{"compound": "hydroxylated monoclinic ZrO2(-111), with 4.5 bridging OH per nm²", "system": "F atom (bonded to Xe) of intact adsorbed XeF2, coverage 0.75 per nm²", "method": "r²SCAN+rVV10", "remark": "at best metastable, as a reacted form is lower", "F-Xe bond distance [Å]": 1.97, "vertical distance above the highest heavy atom of the adsorbate-free surface [Å]": 2.6}
{"compound": "initially bare NiSi(010), in the setting Pnma, whose b is the shortest axis, after adsorbing 7.1 N per nm²", "system": "1.13 nm² cell", "method": "RPBE//r²SCAN+rVV10", "remark": "a rebuilt layer, which a real surface needn't reach; the starting surface has a lower form", "work function [eV]": 4.56, "shift in work function (ΔΦ) caused by the surface modification [eV]": 0.01}
{"compound": "uncovered β-Mo2N (001) surface", "system": "ordered monolayer of the amine C6H7N (R-NH2 → RNH2*, R = phenyl), 3.69 molecules/nm², 2 per cell", "method": "rev-vdW-DF2", "remark": "not checked against measurements; r2SCAN+rVV10's magnetism here may be an artefact; the uncoated surface has a lower, rebuilt form; a ring has leant over, and binds through its carbons", "average reaction energy per adsorbate (uncoated surface and gas as reference, negative = favourable) [eV]": -1.62, "SAM formation energy per area vs the unfunctionalized surface and gas-phase precursor (favorable when negative) [eV/nm²]": -6.0}
{"compound": "rs-AlN with 25 cation% Mg and 25 cation% Sn", "system": "zero pressure, one Al24Mg12Sn12N48 SQS", "method": "GGA-PBEsol", "remark": "the same calculation in r2SCAN+rVV10 missed its lab check", "relative energy (wurtzite phase = 0) [meV per formula unit]": 185.0}
{"compound": "a Ga vacancy near the interface of pseudomorphic Al0.5Ga0.5N on GaN(0001)", "system": "1.6 Å into the Al0.5Ga0.5N from interface 1, the Ga face, (0001), of GaN against Al0.5Ga0.5N, at a site bonded to 4 N", "method": "r²SCAN", "remark": "one site in one model; the defect moves or rebonds away from this site; a broken-symmetry spin state; the same calculation in HSE06 missed its lab check", "effective correlation energy U for defect charge q = +2 [eV]": -0.70, "effective correlation energy U for defect charge q = +1 [eV]": 0.34}
{"compound": "(110)-oriented silicon with hydrogen surface termination outside the reaction site", "system": "band of the bend of SiH bonded to three Si (4 modes per cell) beside the reacting site before the step SiH3CH3(g) → SiH3* + CH3* (at two bonded surface atoms (bare Si and bare Si)), supercell cross-section 1.3 nm²", "method": "r²SCAN+rVV10", "remark": "not checked against measurements", "absolute IR intensity A per cell (E-field perpendicular to the surface) [km/mol]": 1.9}
{"compound": "O vacancy with added H near the interface of Al2O3 on In0.5Ga0.5As(001) terminated by As", "system": "5.2 Å into the amorphous Al2O3 from interface 1, the upper (001) face of In0.5Ga0.5As terminated in arsenic, against Al2O3", "method": "r²SCAN", "remark": "one site in one model; not checked against measurements", "dissociation energy for release of a free H atom, defect charge q = +1 in both initial and final states [eV]": 3.55}
{"compound": "Co(0001) (clean surface)", "system": "B atom (in BH2; bonded to 2 H, and to 3 Co of the surface) of the adsorbed product of the step BH3 → BH2* + H*, at a coverage of 1.19/nm²", "method": "r²SCAN ΔSCF on r²SCAN+rVV10 geometries", "remark": "its lab check passed, but had no case like this; the product may have lower forms", "B 1s binding energy (referenced to the Fermi level, calibrated to one measured line) [eV]": 188.03}